Simulation summary

Crystal & Symmetry & Case & Theory & Remark & Result \\
\hline
ordered Cs$_{0.5}$K$_{0.5}$SbO$_{2}$ & C2 & - & GGA-PBEsol & - & volume 22 Å³/atom \\
LiAgB2O4 & I-4 & - & RPA@r2SCAN & - & energy of formation -2.0 eV/atom \\
ordered In$_{0.25}$Ga$_{0.5}$Al$_{0.25}$P & P$\bar{4}$2m & +0.5% biaxial strain in the (001) plane & GFN1-xTB (tight binding) & - & energy relative to the unstrained cell 0.349 meV/atom; mean in-plane stress, positive in tension 0.488 GPa \\
MnPd2Pb & Fm-3m & +1.2% biaxial strain in the (001) plane & PET-OMat-S (machine-learned potential) & - & lowest optical phonon at the zone centre (negative if imaginary) 85.76 cm⁻¹ \\
WRuAl$_{2}$ & P4/mmm & - & r²SCAN & - & volume 14 Å³/atom \\
GaAlSSe$_{2}$ & Cc & - & PBE0-1/3 & - & computed band gap 4.6 eV \\
HfNI & P4/nmm & - & r2SCAN+D3(BJ) & - & energy of formation -1.7 eV/atom \\
Ca$_{2}$HfS$_{4}$ & I4/mmm & - & r²SCAN & doubtful & mean electron mass 0.27 m_e \\
K$_{3}$CdH$_{5}$ & I4/mcm & - & GGA-PBEsol & - & lowest optical phonon at the zone centre (negative if imaginary) 52.50 cm⁻¹; mean electronic relative permittivity 3.202; long-wavelength refractive index (mean over directions) 1.790; birefringence (extraordinary less ordinary index) 0.025 \\
HfTaTi$_{2}$N$_{4}$ & Cmmm & - & HSE06 & doubtful: it includes the strain energy of another functional's geometry & energy of formation -1.6 eV/atom \\
ordered Rb$_{0.5}$K$_{0.5}$Ba$_{0.5}$Sr$_{0.5}$I$_{3}$ & R3 & - & WC & - & hole mass (harmonic mean over directions) 1.034 m_e \\
BaGaAlS$_{4}$ & P4/nbm & - & r²SCAN & - & volume 26 Å³/atom \\
ε-Ti2N & P42/mnm & -2% biaxial strain in the (110) plane & MACE-MPA-0 (machine-learned potential) & - & energy relative to the unstrained cell 14.49 meV/atom; mean in-plane stress, positive in tension -9.781 GPa \\
Ba2RhPd & R3m & +2.25% uniaxial strain along [1-100], other dimensions held & GGA-PBEsol & - & density of states within about 0.2 eV of the Fermi level 0.736 states/eV per atom; mean Fermi velocity 2.451 10⁵ m/s; energy relative to the unstrained cell 4.026 meV/atom; uniaxial stress, positive in tension 1.525 GPa \\
La$_{2}$OTeS & Ima2 & - & r²SCAN & - & mean electronic relative permittivity 6.787; long-wavelength refractive index (mean over directions) 2.605 \\
BaCa$_{2}$S$_{3}$ & Immm & - & DD-RSH-CAM & - & computed smallest direct gap 3.611 eV \\
Ba3PtO4 & I4/mmm & - & optB88-vdW & - & energy of formation -2.5 eV/atom \\
Si$_{3}$Ge$_{2}$Sn & I$\bar{4}$m2 & - & r²SCAN & - & energy of formation 0.1 eV/atom \\
HfAu2In & Fm-3m & - & GGA-PBEsol & - & phonon-limited resistivity at 300 K 19 μΩ cm \\
TiPd$_{5}$Si$_{4}$ & P4/mmm & on the lattice of TiRu5Si4 & PBEsol+SOC & - & net moment 0.0 μB/atom \\
Ir$_{6}$PbGe$_{5}$ & R32 & - & r²SCAN & - & volume 16 Å³/atom \\
BaCaOS & P6$_{3}$mc & - & PBEsol+U & - & volume 25 Å³/atom \\
Ni$_{3}$In & Pm$\bar{3}$m & +2.4% uniaxial strain along [001], other dimensions held & MACE-MPA-0 (machine-learned potential) & - & lowest optical phonon at the zone centre (negative if imaginary) 102.3 cm⁻¹ \\
TiTaW$_{2}$ & F$\bar{4}$3m & - & BEEF-vdW & - & energy of formation 0.0 eV/atom \\